Q: What does r2SCAN on r2SCAN+rVV10 geometries give for a surface O atom (bonded to H and Hf, and to W of the adsorbate; donating an H bond to O; 0.1 Å above the adsorbate-free surface's top heavy atom) beside intact adsorbed WF6 on hydroxylated monoclinic HfO2(-111), with 2.3 terminal OH and 2.3 bridging OH per nm² (coverage 0.76 per nm²)?
A: The O Bader charge (ground state) is -1.23 e and the final-state Bader charge of O, including the core-hole charge is -0.97 e.

Task: estimate the r²SCAN result for an Al atom occupying a Si lattice site (Al<sub>Si</sub>) in zircon-type ZrSiO<sub>4</sub> (charge -1, atom: O with 1 Al at 1.73 Å and 2 Zr at 2.04 to 2.20 Å, 1.7 Å from the defect).
Answer: net Bader charge on O in the ground state -1.42 e and O Bader charge variation ΔQ with respect to the perfect lattice 0.06 e

Task: estimate the r2SCAN on r2SCAN+rVV10 geometries result for an O atom (bonded to O and Si of the surface) of adsorbed atomic O on dried amorphous SiO2, with strained, exposed Si and 1.4 free OH per nm² (coverage 0.69 per nm²) (remark: one small patch, and a learned potential made the glass; the surface is metastable, as it has a lower form; a bond of the surface opens; less sure, as electrons probably drifted into a level that the hole pulls down).
Answer: final-state Bader charge of O, including the core-hole charge -0.43 e and gain in QTAIM electron population of the adsorbate due to the core hole (exaggerates the charge transfer) 0.64

Task: estimate the r²SCAN result for Ge on Al's site next to interstitial H in α-Al2O3 (R-3c) (charge -2, atom: O with 3 Al at 1.80 to 1.91 Å and 1 Ge at 2.04 Å, 2.0 Å from the defect).
Answer: net Bader charge on O in the ground state -1.61 e and O Bader charge variation ΔQ with respect to the perfect lattice 0.07 e

Task: estimate the r²SCAN result for the vacancy–O complex (V<sub>S</sub>–O<sub>S</sub>) in 2H-MoS<sub>2</sub> (2H polytype, at the measured lattice, charge 0, atom: O with 3 Mo at 2.04 Å, part of the defect).
Answer: net Bader charge on O in the ground state -1.05 e

Task: estimate the r2SCAN on r2SCAN+rVV10 geometries result for a surface O atom (bonded to Ga, and to Mo of the adsorbate; 0.2 Å below the adsorbate-free surface's top heavy atom) beside intact adsorbed MoF6 on bare non-crystalline InGaZnO<sub>4</sub> (0.86 nm⁻² coverage) (remark: one small patch, and a learned potential made the glass; partly dissociated, with a bond stretched by over 18%; a bond of the surface opens; less sure, as electrons probably drifted into a level that the hole pulls down).
Answer: final-state Bader charge of O, including the core-hole charge -0.63 e

Q: What does r²SCAN give for interstitial N in monoclinic ZrO2 (P21/c) (charge +1)?
A: The Bader partial charge q on one oxygen atom lying 2.8 Å from the defect center is -1.34 e, the Bader partial charge q on one oxygen atom lying 3.0 Å from the defect center is -1.36 e, the Bader partial charge q on one zirconium atom lying 3.0 Å from the defect center is 2.66 e, the Bader partial charge q on one zirconium atom lying 3.1 Å from the defect center is 2.66 e, the O Bader charge averaged over 3 atoms located 3.2 Å from the center of the defect is -1.34 e and the Bader partial charge q on one zirconium atom lying 3.2 Å from the defect center is 2.65 e.

Task: estimate the r²SCAN result for interstitial H in tetragonal SrTiO3 (I4/mcm) (charge +1).
Answer: O Bader charge averaged over 4 atoms located 2.9 Å from the center of the defect -1.30 e, Bader partial charge q on one oxygen atom lying 3.3 Å from the defect center -1.28 e, Sr Bader charge averaged over 2 atoms located 3.4 Å from the center of the defect 1.64 e, Bader partial charge q on one oxygen atom lying 3.4 Å from the defect center -1.29 e, Bader partial charge q on one oxygen atom lying 3.5 Å from the defect center -1.29 e and Bader partial charge q on one oxygen atom lying 3.9 Å from the defect center -1.27 e